Calculated properties

crystal & symmetry & system & functional & result \\
\hline
(100)-oriented Ge1 Si5 W3 surface & No. 42 & 6.8 Å film & r2SCAN+SOC & work function φ 4.34 eV \\
WGe$_{2}$ (tungsten digermanide) & No. 139 & (001) surface, 4.1 Å film & PET-MAD-S 1.6 (machine-learned potential) & surface formation energy 1.36 J/m² \\